Calculated properties

With HSE06 on r2SCAN geometries, we obtain for a Ga atom (bonded to 4 O; 3.71 Å from the defect) (the lower in coupling of 2 such) at interstitial H (charge +1; as a hydroxyl; nearest metals Ga at 2.5 Å, Ga at 2.6 Å, In at 2.8 Å, Ga at 2.8 Å and In at 2.9 Å) in amorphous oxide of In and Ga in the atomic ratio 1:5 (remark: such values missed their lab check; a learned potential made the glass) a quadrupole coupling C_Q of ⁷¹Ga of -9.9 MHz. With LAK on r2SCAN geometries, we obtain for a Ga atom (bonded to 4 O; 2.15 Å from the defect) at an O vacancy (charge +2; the missing O was bonded to 2 Ga and 1 Zn; nearest metals Ga at 2.1 Å, Ga at 2.5 Å, Zn at 2.6 Å, Ga at 2.9 Å and Ga at 3.3 Å) in amorphous oxide of Ga and Zn in the atomic ratio 5:1 (remark: such values missed their lab check; a learned potential made the glass; includes a lasting rearrangement of the glass) a quadrupole coupling C_Q of ⁷¹Ga of -8.0 MHz. With LAK on r2SCAN geometries, we obtain for a Ga atom (bonded to 4 O; 3.80 Å from the defect) at an O vacancy with one H 3.4 Å away (charge +1; as H on metal; the missing O was bonded to 2 Ga and 1 Zn; the metals nearest to the vacant site are Ga at 1.7 Å, Ga at 2.0 Å, Zn at 2.1 Å, Ga at 3.3 Å and Zn at 3.4 Å) in amorphous Ga-Zn oxide (Ga:Zn = 2:1) (remark: such values missed their lab check; a learned potential made the glass) a quadrupole coupling C_Q of ⁷¹Ga of 21.8 MHz. Calculations on a Ga atom (bonded to 5 O; 4.00 Å from the defect) at an O vacancy (charge 0; the missing O was bonded to 1 In and 2 Ga; nearest metals In at 1.8 Å, Ga at 1.8 Å, Ga at 2.7 Å, Ga at 3.0 Å and In at 3.6 Å) in amorphous oxide of In and Ga in the atomic ratio 2:1 with LAK on r2SCAN geometries (remark: such values missed their lab check; a learned potential made the glass; the structure isn't a minimum in HSE06; it may ionize in a larger cell) yield a quadrupole coupling C_Q of ⁷¹Ga of 12.5 MHz. Calculations on a Ga atom (bonded to 4 O; 3.56 Å from the defect) at an O vacancy holding one H (charge -1; as H on metal; the missing O was bonded to 3 Ga; nearest metals Ga at 1.7 Å, Ga at 1.7 Å, Ga at 1.7 Å, Ga at 3.5 Å and Ga at 3.7 Å) in amorphous multicomponent oxide with In, Ga and Zn cations in a mole ratio of 1:4:1 with r2SCAN meta-GGA (remark: such values missed their lab check; a learned potential made the glass; metals trap two of the electrons, and in HSE06 such forms are almost never as stable as charge +1) yield a quadrupole coupling C_Q of ⁷¹Ga of -16.4 MHz and a field-gradient asymmetry η of 0.56. Calculations on a Ga atom (bonded to 6 O; 3.78 Å from the defect) at interstitial H (charge -1; as H on metal; nearest metals Zn at 1.6 Å, Zn at 1.8 Å, Zn at 2.9 Å, In at 3.3 Å and Ga at 3.5 Å) in amorphous In-Ga-Zn oxide (In:Ga:Zn = 1:2:1) with LAK on r2SCAN geometries (remark: such values missed their lab check; a learned potential made the glass; usually not the lowest form at this charge; includes a lasting rearrangement of the glass) yield a quadrupole coupling C_Q of ⁷¹Ga of -9.0 MHz. With r2SCAN meta-GGA, we obtain for a Ga atom (bonded to 5 O; 3.55 Å from the defect) at an O vacancy holding one H (charge -1; as H on metal; the missing O was bonded to 1 Ga and 2 Zn; nearest metals Zn at 1.3 Å, Zn at 2.0 Å, Ga at 2.7 Å, Ga at 3.2 Å and Ga at 3.4 Å) in amorphous Ga-Zn oxide (Ga:Zn = 1:2) (remark: such values missed their lab check; a learned potential made the glass; metals trap two of the electrons, and in HSE06 such forms are almost never as stable as charge +1) a quadrupole coupling C_Q of ⁷¹Ga of 8.0 MHz and a field-gradient asymmetry η of 0.80. With r2SCAN meta-GGA, we obtain for a Ga atom (bonded to 5 O; 3.92 Å from the defect) (the higher in coupling of 2 such) at an O vacancy holding one H (charge +1; as H on metal; the missing O was bonded to 3 In and 1 Ga; nearest metals Ga at 1.9 Å, In at 2.1 Å, In at 2.3 Å, In at 2.7 Å and In at 3.6 Å) in amorphous oxide of In and Ga in the atomic ratio 1:2 (remark: such values missed their lab check; a learned potential made the glass) a quadrupole coupling C_Q of ⁷¹Ga of -11.4 MHz and a field-gradient asymmetry η of 0.65. With LAK on r2SCAN geometries, we obtain for a Ga atom (bonded to 4 O; to 5 O without the defect; 2.40 Å from the defect) at an O vacancy (charge +2; the missing O was bonded to 3 In and 1 Ga; nearest metals In at 2.0 Å, In at 2.2 Å, Ga at 2.4 Å, In at 2.8 Å and Zn at 3.6 Å) in low-density a-InGaZnO4 (ρ = 4.75 g/cm³) (remark: such values missed their lab check; a learned potential made the glass; includes a lasting rearrangement of the glass) a quadrupole coupling C_Q of ⁷¹Ga of 9.8 MHz. With HSE06 on r2SCAN geometries, we obtain for a Ga atom (bonded to 4 O; to 5 O without the defect; 2.18 Å from the defect) at an O vacancy holding one H (charge +1; as H on metal; the missing O was bonded to 3 Ga; nearest metals Ga at 1.9 Å, Ga at 1.9 Å, Ga at 2.2 Å, Ga at 3.2 Å and Ga at 3.4 Å) in amorphous-phase Ga2O3 (remark: such values missed their lab check; a learned potential made the glass) a quadrupole coupling C_Q of ⁷¹Ga of 29.0 MHz. With HSE06 on r2SCAN geometries, we obtain for a Ga atom (bonded to 4 O; 2.29 Å from the defect) at an O vacancy holding one H (charge -1; as H on metal; the missing O was bonded to 2 In and 1 Ga; nearest metals Ga at 1.5 Å, In at 1.8 Å, In at 2.3 Å, Ga at 3.0 Å and Ga at 3.3 Å) in amorphous oxide of In and Ga in the atomic ratio 1:1 (remark: such values missed their lab check; a learned potential made the glass; it may ionize in a larger cell; metals trap two of the electrons, and in HSE06 such forms are almost never as stable as charge +1) a quadrupole coupling C_Q of ⁷¹Ga of 8.3 MHz. Calculations on a Ga atom (bonded to 4 O and 1 H; to 4 O without the defect; 1.90 Å from the defect) at an O vacancy with one H 4.0 Å away (charge -1; as H on metal; the missing O was bonded to 2 Ga and 2 Zn; the metals nearest to the vacant site are Ga at 1.3 Å, Zn at 1.8 Å, Zn at 2.0 Å, Zn at 3.1 Å and Ga at 3.6 Å) in amorphous multicomponent oxide with In, Ga and Zn cations in a mole ratio of 1:3:6 with HSE06 on r2SCAN geometries (remark: such values missed their lab check; a learned potential made the glass; metals trap two of the electrons, and in HSE06 such forms are almost never as stable as charge +1; includes a lasting rearrangement of the glass) yield a quadrupole coupling C_Q of ⁷¹Ga of 14.4 MHz. Calculations on a Ga atom (bonded to 4 O; 2.69 Å from the defect) at an O vacancy holding one H (charge -1; as H on metal; the missing O was bonded to 1 In, 1 Ga and 1 Zn; nearest metals Ga at 1.5 Å, Zn at 1.9 Å, In at 2.0 Å, Zn at 3.4 Å and Zn at 3.7 Å) in amorphous multicomponent oxide with In, Ga and Zn cations in a mole ratio of 2:1:2 with HSE06 on r2SCAN geometries (remark: such values missed their lab check; a learned potential made the glass; it may ionize in a larger cell; metals trap two of the electrons, and in HSE06 such forms are almost never as stable as charge +1) yield a quadrupole coupling C_Q of ⁷¹Ga of 11.5 MHz. With r2SCAN meta-GGA, we obtain for a Ga atom (bonded to 4 O; 2.82 Å from the defect) at interstitial H (charge -1; as H on metal; nearest metals Ga at 1.6 Å, Ga at 2.5 Å, Zn at 2.7 Å, Ga at 2.8 Å and Zn at 3.0 Å) in amorphous oxide of Ga and Zn in the atomic ratio 1:1 (remark: such values missed their lab check; a learned potential made the glass; usually not the lowest form at this charge; includes a lasting rearrangement of the glass) a quadrupole coupling C_Q of ⁷¹Ga of -35.0 MHz and a field-gradient asymmetry η of 0.67. Calculations on a Ga atom (bonded to 5 O at 1.86 to 2.02 Å) in amorphous multicomponent oxide with In, Ga and Zn cations in a mole ratio of 2:3:1 (quenched, defect-free, sample ID 6) with LAK on r2SCAN geometries (remark: such values missed their lab check; a learned potential made the glass) yield a quadrupole coupling C_Q of ⁷¹Ga of -11.6 MHz.